AlI adsorbed on Al-terminated Ni2Al3(10-11) by rev-vdW-DF2 → ΔZPE of adsorption 0.04 eV, q_Bader(ads) -0.23 e, Δφ on adsorption at 1.21 nm² per adsorbate 0.89 eV, highest harmonic vibrational frequency of the adsorbate 382 1/cm
CH3N(CH3)CH2C(CH3)O adsorbed on the (100) facet of NiAl with Al as the terminating layer by rev-vdW-DF2 → ΔZPE of adsorption 0.06 eV, q_Bader(ads) -1.67 e, Δφ on adsorption at 1.0 nm² per adsorbate -0.75 eV, highest harmonic vibrational frequency of the adsorbate 3017 1/cm